Calculated properties

Formula	Symmetry	System	Theory	Remark	Result
alpha-Ge	-	complex formed by substitutional carbon and substitutional carbon, M_tot = 0 μ_B at q = -2, M_tot = 1 μ_B at q = -3, metastable state at q = -2	DD-r²SCAN + one-dimensional multiphonon theory with HSE06 coupling	a lower electronic state was found; the pair isn't bound at some charges; such values missed their lab check badly, and real capture can be far faster	direct multiphonon capture cross-section at 300 K (electron capture at charge -2) 1.9e-16 cm²
zinc-blende GaP	F-43m	W on Ga's site, charge +1, spin 1, about Td symmetry, nucleus: W with 4 P at 2.36 Å, part of the defect and with the most spin	DD-PBE0 on HSE06 geometries	transition-metal guests' couplings missed their lab check; the orbital term is left out, and may be large; the isotropic part lacks core polarization	axial ¹⁸³W hyperfine coupling b (A∥ = a + 2b) 0.00 MHz
rock-salt MgO	-	magnesium vacancy defect, total magnetic moment 3 μB for q = +1 and 2 μB for q = 0	DD-r²SCAN	-	transition level above valence band (+1/0) 1.40 eV; transition level below conduction band (+1/0) 7.23 eV
4H-CSi	-	silver at the silicon position, 4H polytype, charge 0, spin 3/2, on the hexagonal site of Si, about C3v symmetry, nucleus: Ag with 4 C at 2.14 to 2.15 Å, part of the defect and with the most spin	PBEsol on HSE06 geometries	-	net spin on the atom (in its Voronoi cell) 0.474 electrons
P2O5-SiO2 glass with an atomic ratio Si:P of 8:1 (model composition Si32P4O74)	-	reaction P=O + H2 → P(H)-OH of one molecule with one P=O bond, averaged over 3 representative bonds	r²SCAN on r²SCAN+rVV10 geometries	the same calculation in r2SCAN+rVV10 missed its lab check on reaction energies; the glass is a bond-switching model	reaction energy (from the free gas and the empty glass, negative if favourable) 0.76 eV
amorphous-phase In2O3	-	O atom (neighbours In at 2.09 Å (which has 4 O), In at 2.22 Å (6 O), In at 2.24 Å (6 O), In at 2.45 Å (6 O)), melt-quench model no. 7, without defects, 1 eV smearing, energy calibration from the experimental ZnO peak position	r²SCAN with a full core hole	such values missed their lab check; a learned potential made the glass	onset of the O K-edge absorption (where the cross-section reaches 0.25 Mb) 531.32 eV; centroid of the O K-edge absorption (over 528 to 548 eV) 537.89 eV; peak energy of the O K-edge absorption (1st of 2 peaks) 533.6 eV; peak energy of the O K-edge absorption (2nd of 2 peaks) 538.4 eV
the second transition state in the aqueous cleavage of the Si-Ge bond of Si(GeH3)3-GeH3 (a cluster model of SiGe) by F⁻ with NH4⁺	-	3 further explicit waters, etchant at 1 mol/L, its parts already together, associative path; at this point: Si-Ge breaks	ωB97M-V/SMD//B3LYP-D4	-	Si-Ge Wiberg bond order (bond to the leaving group) 0.05; intrinsic atomic orbital charge on the central Si 0.64 e; intrinsic atomic orbital charge on the leaving Ge -0.39 e
zinc-blende ZnSe	F-43m	vacancy of Se next to a vacancy of Zn, in its lowest form at each charge	DD-r²SCAN	not checked against measurements	lowest principal value of the elastic dipole (positive if it expands the crystal) (charge +1, Fermi level at the valence band top) 0.8 eV; middle principal value of the elastic dipole (positive if it expands the crystal) (charge +1, Fermi level at the valence band top) 3.4 eV; highest principal value of the elastic dipole (positive if it expands the crystal) (charge +1, Fermi level at the valence band top) 4.8 eV
HfO2 (amorphous, 6.7 surface F per nm²)	-	surface Hf atom (bonded to 3 O and 3 F, and to Cl of the adsorbate; 2.7 Å below the adsorbate-free surface's top heavy atom) beside intact adsorbed AlCl3, adsorbed at an areal density of 0.84/nm²	r²SCAN ΔSCF on r²SCAN+rVV10 geometries	its lab check passed, but had no case like this; one small patch, and a learned potential made the glass; the surface is metastable, as it has a lower form; less sure for a transition metal in a compound	core-level Hf 4f7/2 binding-energy shift (relative to the substrate's own line) 0.79 eV; initial-state part of the Hf 4f7/2 shift (relative to the substrate's own line) 0.64 eV; final-state (screening) part of the Hf 4f7/2 shift (relative to the substrate's own line) 0.15 eV
ordered In0.75Al0.25As	P-43m, No. 215	bismuth at the aluminum position, chemically ordered alloy, growth conditions giving the lowest formation energy, Δμ(Bi) = 0 eV, Δμ(Al) = -1.13 eV with respect to elemental Bi and Al	r²SCAN+rVV10 with HSE06 band edges	not checked against measurements	formation energy with Fermi level at valence band top (charge +2) 0.38 eV; formation energy with Fermi level at valence band top (charge +1) 0.54 eV; formation energy with Fermi level at valence band top (charge 0) 1.19 eV; formation energy with Fermi level at valence band top (charge -1) 3.12 eV; formation energy with Fermi level in mid gap 1.06 eV
θ-Al2O3	C2/m, No. 12	complex formed by fluorine at the oxygen position and magnesium at the aluminum position, charge -1, spin 1/2, on the O site with 3 Al at a mean 1.83 Å and the Al site with 6 O at a mean 1.93 Å, about C1 symmetry, nucleus: Al with 4 O at 1.74 to 1.84 Å, 2.63 Å from the atom with the most spin	PBEsol on HSE06 geometries	this charge is never the stable one	quadrupole coupling eQVzz/h of ²⁷Al -7.69 MHz; net spin on the atom (in its Voronoi cell) 0.141 electrons
amorphous indium gallium zinc oxide with an atomic ratio of In:Ga:Zn = 4:2:3	-	O atom (of a hydroxyl; neighbours Ga at 1.89 Å (which has 5 O), Zn at 1.93 Å (4 O); H at 0.995 Å; 0.99 Å from the defect) at interstitial H (charge +1; as a hydroxyl; nearest metals Ga at 2.3 Å, Zn at 2.4 Å, Ga at 2.8 Å, In at 3.1 Å and Zn at 3.2 Å), 1 eV line broadening, absolute energy scale set by the measured peak of ZnO	r²SCAN with half a core hole	not checked against measurements; a learned potential made the glass	peak cross-section of the O K-edge absorption (the only peak) 1.59 Mb
a free-standing (101) film of 8 cation layers cut from non-polar orthorhombic (Pbcn) Hf0.5Zr0.5O2	-	indexed on a 4.9 × 5.7 × 5.2 Å cell, Hf and Zr in alternate planes, bare	r²SCAN+rVV10	the same calculation in HSE06 missed its lab check; it may have no barrier to the lower form; only metastable; the k-mesh can miss a band edge	ionisation energy (from the bulk band edge, face with the lower vacuum level) 7.21 eV
five-coordinate site of ScF3(100)	-	reaction Sc(CH3CN)2* + 3 F* → Sc vacancy + ScF3(CH3CN)2(g) at a top Sc atom (originally bonded to 5 F), 1.62 nm² supercell	RPBE//r²SCAN+rVV10	not checked against measurements; a state may be metastable; includes a rearrangement of the surface; the vacancy's form may be peculiar to r2SCAN+rVV10	desorption energy of the etch product 3.69 eV
Li and V co-doped wurtzite AlN (12.5% and 12.5% of cation sites, respectively)	-	stress-free, single Al36Li6V6N48 special quasirandom structure, collective polarization reversal through the hexagonal-BN-like intermediate	HSE06 on r²SCAN+rVV10 geometries	not checked against measurements; a structure wasn't relaxed in its final electronic state; a structure has almost no gap, so the k-mesh may be too coarse; an electronic state is unsure	switching barrier 64.4 meV per formula unit
wurtzite AlN	P63mc	O on N's site next to Ti on Al's site, charge -1, spin 3/2, about C1 symmetry, nucleus: Al with 3 N at 1.90 to 1.95 Å and 1 O at 1.91 Å, 2.85 Å from the atom with the most spin	DD-PBE0 on HSE06 geometries	the isotropic part lacks core polarization	isotropic ²⁷Al hyperfine coupling a 42.8 MHz; axial ²⁷Al hyperfine coupling b (A∥ = a + 2b) 5.66 MHz
indium gallium oxide (amorphous, 2 In per 1 Ga)	-	In atom (bonded to 5 O at 2.05 to 2.24 Å), undefected host, quenched structure no. 5	HSE06 on r²SCAN geometries	such values missed their lab check, which had only other elements; a learned potential made the glass	quadrupole coupling C_Q of ¹¹⁵In 320 MHz
1H-WS2 monolayer, free-standing, with two side-by-side S vacancies in the upper S plane and one Cs atom	-	-	r²SCAN+rVV10	this method missed its lab check	binding energy (at its deepest site, against the free atom, positive if bound) 2.97 eV; energy relative to the free atom (at the transition state for passing through) 10.43 eV; energy relative to bulk Cs (at its deepest site) -2.20 eV; energy relative to bulk Cs (at the transition state for passing through) 11.21 eV; energy relative to an adatom on the pristine sheet (at its deepest site) -1.28 eV; energy relative to an adatom on the pristine sheet (at the transition state for passing through) 12.13 eV
O added to a regular Si-Si bond near the interface of SiO2 on unstrained Si0.25Ge0.75(001)	-	Si0.25Ge0.75 side of interface 2, d = 0.7 Å	TASK	one site in one model; one charge is only metastable; its rebonding leaves an atom further out short of a bond; the same calculation in HSE06 missed its lab check	transition level above valence band of Si0.25Ge0.75 (0/-1) 2.61 eV; transition level above valence band of Si0.25Ge0.75 (0/-2) 1.75 eV; transition level above valence band of Si0.25Ge0.75 (-1/-2) 0.89 eV
gaseous B(NH2)	-	name: amidoboron	G0W0@ωB97X-D3(BJ)//ωB97X-D3(BJ)	not checked against measurements	binding energy of occupied level 5 (counted from the highest, with levels of like energy grouped) 28.8 eV
wurtzite GaN	P6_3mc, No. 186	complex formed by indium at the gallium position and a gallium vacancy defect, charge 0, spin 3/2, about Cs symmetry, nucleus: In with 4 N at 2.06 to 2.15 Å, part of the defect, 3.22 Å from the atom with the most spin	DFT-HSE06	-	quadrupole coupling eQVzz/h of ¹¹⁵In -157 MHz; field-gradient asymmetry η 0.59; net spin on the atom (in its Voronoi cell) -0.003 electrons; net s spin on the atom (in its PAW sphere) -0.003 electrons; net p spin on the atom (in its PAW sphere) -0.002 electrons; net d spin on the atom (in its PAW sphere) 0.002 electrons
amorphous indium gallium zinc oxide with an atomic ratio of In:Ga:Zn = 5:1:6	-	O atom (of those within 4 Å) whose 1s level changes most at an O vacancy (charge +2)	DFT-r2SCAN	such values missed their lab check; a learned potential made the glass; some sites aren't minima in HSE06; some sites include a lasting rearrangement of the glass	size of the quadrupole coupling C_Q of ¹⁷O (mean over the 5 sites where it's bonded to 1 In, 1 Ga and 2 Zn) 2.76 MHz; size of the quadrupole coupling C_Q of ¹⁷O (mean over the 5 sites where it's bonded to 1 In and 3 Zn) 2.26 MHz
indium gallium oxide (amorphous, 1 In per 2 Ga)	-	In atom (bonded to 4 O; to 5 O without the defect; 2.41 Å from the defect) at an O vacancy holding two H (charge +2; as one H on metal and a hydroxyl; the missing O was bonded to 2 In and 1 Ga; nearest metals Ga at 1.9 Å, In at 2.3 Å, In at 2.4 Å, In at 3.4 Å and Ga at 3.5 Å)	DFT-r2SCAN	not checked against measurements; a learned potential made the glass; includes a lasting rearrangement of the glass; without the cell's charged background, about 0.2 eV higher per unit of positive charge; with the core hole its sign may differ	initial-state In 1s binding-energy shift (relative to its element's mean in the defect-free film) 0.72 eV; initial-state In 1s binding-energy shift (relative to the same atom without the defect) 0.73 eV
parallel bilayer of CdI2-type CaBr2 in AbC BcA stacking	-	site letters run upward through the stack, cations lowercase and anions uppercase	optB86b-vdW	not checked against measurements	interlayer shear mode of rigid layers 15.3 cm-1; interlayer breathing mode of rigid layers 29.5 cm-1
gaseous MoF5	-	name: molybdenum pentafluoride	binary-encounter-Bethe (BEB) theory on G0W0 levels//ωB97X-D3(BJ)	not checked against measurements	electron-impact ionization rate coefficient (Maxwellian electrons, kT = 2 eV) 4e-17 m³/s; electron-impact ionization rate coefficient (Maxwellian electrons, kT = 3 eV) 5.2e-16 m³/s; electron-impact ionization rate coefficient (Maxwellian electrons, kT = 5 eV) 5.4e-15 m³/s; electron-impact ionization rate coefficient (Maxwellian electrons, kT = 10 eV) 4.2e-14 m³/s
gas-phase dissociative electron attachment e⁻ + La(OH)(OiPr)2 → La(OiPr)2 + OH⁻	-	-	r²SCAN-D4//ωB97X-D3(BJ)	not checked against measurements	thermochemical threshold energy at 0 K 3.32 eV
added Re atom in a-TiB2	-	relaxation started from the biggest holes in the network, averaged over sites	RPBE on r²SCAN geometries	not checked against measurements; a learned potential made the glass; the glass settled further at some sites	solution energy (against bulk Re) -0.33 eV
ordered In0.25Al0.75P	P-43m, No. 215	calcium at the indium position, chemically ordered alloy, growth conditions giving the lowest formation energy, Δμ(Ca) = -2.4 eV, Δμ(In) = -0.52 eV with respect to elemental Ca and In	r²SCAN with HSE06 band edges	not checked against measurements	formation energy with Fermi level at valence band top (charge -1) 3.23 eV; formation energy with Fermi level in mid gap 2.03 eV
rutile O2Sn	P4_2/mnm, No. 136	cadmium at the tin position, charge 0, spin 1, about D2h symmetry, nucleus: Sn with 6 O at 2.06 to 2.07 Å, 4.21 Å from the atom with the most spin, mean of 8 alike	DFT-HSE06	the isotropic part lacks core polarization	principal ¹¹⁹Sn hyperfine value (smallest in size) 10.7 MHz; principal ¹¹⁹Sn hyperfine value (middle in size) 11.2 MHz; principal ¹¹⁹Sn hyperfine value (largest in size) 11.5 MHz
the reaction Mo((CH3)3CN)2(N(CH3)2)2* → Mo((CH3)3CN)2(CH3NCH2)(N(CH3)2)* + H* on Si-terminated tetragonal MoSi2(112) precovered with 2.4 N(CH3)2 per nm²	-	1.65 nm² cell	rev-vdW-DF2	-	C-H distance in the transition state (breaking bond) 1.89 Å; magnitude of the transition state's imaginary frequency (rigid slab) 193 cm-1; net Bader charge on the adsorbate in the transition state -1.37 e; zero-point correction to the forward barrier -0.12 eV
Mo((CH3)3CN)2(N(CH3)2)2 adsorbed on Mo(321) precovered with 9.0 NH per nm²	-	supercell area of 1.67 nm²	rev-vdW-DF2	this method missed its lab check on clean surfaces; the layer rearranges into a higher form than its reference, and a lower one may exist; it may split as it lands; the search may have missed a lower arrangement of the layer	adsorption energy (negative if bound) -2.07 eV
nitrogen-doped polar orthorhombic HfO2 (space group Pca2_1), N on 3.12% of anion sites, compensating V_O on 1.56% of O sites	-	(001) thin film, ε_biaxial = 0%, Hf32O61N2 supercell, coherent switching via Pbcm with oxygen passing through the cation layers	DFT-r2SCAN	not checked against measurements	switching barrier 195.1 meV per formula unit; energy of the reversed state relative to the start, with the dopants left in place 21.5 meV per formula unit; spontaneous polarization (half the charge switched along c) 68.5 μC/cm²